Calculated properties

Calculations on a neutral native oxygen interstitial (Oᵢ) in Zr₂HfSiO₈ (space group #82) (24-atom simulation cell) with HSE06@PBE yield a calculated maximum gap around the Fermi energy of 6.103 eV and a calculated highest occupied to lowest unoccupied eigenvalue gap of 6.103 eV.